* C2H2* on Si-terminated TaSi2(10-12): RPBE//rev-vdW-DF2 (remark: the same calculation in rev-vdW-DF2 missed its lab check on binding energies) adsorption Gibbs free energy ΔG_ads(T, p) at T = 200 °C and p = 10 Pa, harmonic approximation -0.68 eV, adsorption Gibbs free energy ΔG_ads(T, p) at T = 300 °C and p = 10 Pa, harmonic approximation -0.42 eV, adsorption Gibbs free energy ΔG_ads(T, p) at T = 400 °C and p = 10 Pa, harmonic approximation -0.16 eV
* InGaZnO4 (amorphous, bare surface), F atom (in a molecule with no bond to the surface; bonded to C; one of 3 alike) of intact adsorbed CHF3, surface coverage 0.86 nm⁻²: r2SCAN ΔSCF on r2SCAN+rVV10 geometries (remark: not checked against measurements; one small patch, and a learned potential made the glass) ΔBE(F 1s) vs. F bonded to C in CHF3(g) -0.34 eV, initial-state F 1s chemical shift referenced to C-bonded F in the free CHF3 molecule 1.19 eV, final-state component ΔE_final of the F 1s shift from F bonded to C in CHF3 gas -1.53 eV
* V + Bi system (two neutral atoms in free space), lowest unrestricted SCF solution located: scalar-relativistic r2SCAN N↑ − N↓ at 0.8 Å separation 0.00, N↑ − N↓ at 0.9 Å separation 0.00, N↑ − N↓ at 1 Å separation 0.00, N↑ − N↓ at 1.1 Å separation 0.00, N↑ − N↓ at 1.2 Å separation 4, N↑ − N↓ at 1.3 Å separation 4
* H-covered 4H-SiC(0001) with one adatom bound to each topmost Si, etch step (*C)2SiF2 + HF(g) → (*C)SiF3 + *CH (HF breaking the Si-C back bond; once the site has reacted with 1 HF), cell area 0.98 nm²: transition-state theory on RPBE//r2SCAN+rVV10 (remark: r2SCAN+rVV10 missed its lab check on barriers; on the hexagonally stacked one of this polytype's two terraces) log10 of the rate of passage through the TS in s⁻¹ per free site from the gas-phase reactant at 1 Torr and 25 °C -36.8, log10 of the rate of passage through the TS in s⁻¹ per free site from the gas-phase reactant at 1 Torr and 250 °C -19.9, log10 of the rate of passage through the TS in s⁻¹ per free site from the gas-phase reactant at 1 Torr and 600 °C -10.9
* α-quartz SiO2, O–As complex (O_i–As_Si), charge -1, atom: Si with 5 O at 1.67 to 1.87 Å, 1.7 Å from the defect: r²SCAN net Bader charge on Si in the ground state 3.22 e, change in Si Bader charge relative to the perfect crystal -0.01 e
* surface reaction C2H4_ads → CH2CH_ads + H_ads on single-crystal W(110): harmonic transition-state theory on RPBE//rev-vdW-DF2 log10(kf/s⁻¹) at 200 °C 10.6, log10(kf/s⁻¹) at 300 °C 11.1, log10(kf/s⁻¹) at 400 °C 11.4, log10 of the reverse rate constant in s⁻¹ at 300 °C, per site at unit coverages 4.8, log₁₀ of the surface reaction probability per collision from the gas phase at 300 °C 0.0
* gaseous SiH2(OH2), name: aquadihydridosilicon: CCSD(T)//ωB97X-D3(BJ) (remark: not checked against measurements) first vertical ionization energy 8.13 eV, adiabatic IP 7.36 eV, electron affinity (adiabatic, anion in loosely held pieces) 0.97 eV, E(neutral) − E(anion) at the optimised anion geometry (weakly bound fragments) 1.50 eV
* Mo (Im-3m, no. 229), Al_Mo + C_i defect complex, 108-site supercell, pair separation 3.53 Å, 2 common host neighbors, C coordinated by 6 Mo: r²SCAN minimum C-Mo distance 1.95 Å
* bare (100) face of TiN, thiophene adsorbed, surface cell area 1.16 nm²: r2SCAN+rVV10 shortest C–Ti distance between the molecule and the surface (C in the molecule, Ti in the surface) 2.27 Å, shortest S–Ti distance between the molecule and the surface (S in the molecule, Ti in the surface) 2.57 Å, maximum relative elongation of the molecule's C–S bonds on adsorption 8 %, sum of the Bader net atomic charges over the adsorbed molecule -1.03 e
* gas-phase dissociative ionization e⁻ + Sn(nBu)Cl3 → Sn(nBu)Cl2⁺ + Cl + 2 e⁻: PBE0-D3(BJ)//ωB97X-D3(BJ) (remark: not checked against measurements) thermochemical reaction threshold ΔE(0 K) 10.97 eV
* Ni on W's site in free-standing monolayer 2H-WSe2: dielectric-dependent range-separated hybrid r2SCAN (remark: such values missed their lab check) ε(+1/0) − Ev 0.49 eV, Ec − ε(+1/0) 2.09 eV, ε(+1/0) − E_vac -5.28 eV, ε(0/−1) − Ev 1.58 eV, Ec − ε(0/−1) 1.00 eV, ε(0/-1) − E_vac -4.19 eV
* amorphous HfO2 with a surface OH density of 6.7 nm⁻², C atom (bonded to 3 H and N; one of 2 alike) of intact adsorbed HNMe2, surface coverage 0.84 nm⁻²: PBEsol ΔSCF on r2SCAN+rVV10 geometries (remark: not checked against measurements; one small patch, and a learned potential made the glass) core-level C 1s binding-energy shift (relative to C bonded to 3 H and N in gaseous HNMe2) -0.73 eV